{"formula": "gas-phase dissociative electron attachment e⁻ + iPr-fmd → (CH3)2CHNCNCH(CH3)2 + H⁻", "case": "parent molecule: the neutral radical of the N,N'-diisopropylformamidinato ligand", "xc": "r2SCAN-D4//ωB97X-D3(BJ)", "remark": "not checked against measurements", "thermochemical threshold energy at 0 K [eV]": 0.81}
{"formula": "bare Ru(0001) slab", "case": "C atom (in C4H10AlO; bonded to 3 H and C; one of 2 alike) of reacted AlMe2(OiPr) (split into C4H10AlO (on Ru) and CH3 (on Ru)), coverage 0.99 per nm²", "xc": "r2SCAN ΔSCF on r2SCAN+rVV10 geometries", "remark": "its lab check passed, but had no case like this; other products may be lower; a charge-transfer final state, so the main line may lie higher", "core-level C 1s binding energy (from the Fermi level, calibrated to one measured line) [eV]": 284.91}
{"formula": "InP", "sg": "P63mc", "case": "I3 (T2) stacking fault on (0001)", "xc": "DFT (r2SCAN)", "remark": "not checked against measurements", "fault energy [mJ/m²]": -22.5, "fault energy before relaxation [mJ/m²]": -22.0}
{"formula": "orthorhombic Hf0.5Zr0.5O2 capacitor with W(001) electrodes and 6.0 excess oxygen atoms per nm²", "case": "O atom (bonded to 2 Zr at 2.02 to 2.04 Å and 1 W at 2.17 Å; 2.7 Å from the defect's centre; 2.1 Å into the orthorhombic Hf0.5Zr0.5O2 from the electrode's outer plane that the polarization points towards) at Cl on O's site (1.5 Å into the orthorhombic Hf0.5Zr0.5O2 from the electrode's outer plane that the polarization points towards) in a stack", "xc": "r2SCAN ΔSCF", "remark": "atoms' shifts narrowly missed their lab check; one small model of the interface; the stack has a lower, rebuilt form; includes a wider rearrangement of the stack; the shift's zero is unsure by a few tenths of an eV", "core-level O 1s binding-energy shift (relative to the mean line 3 to 5.5 Å from the metal in the orthorhombic Hf0.5Zr0.5O2 without the defect) [eV]": -0.32}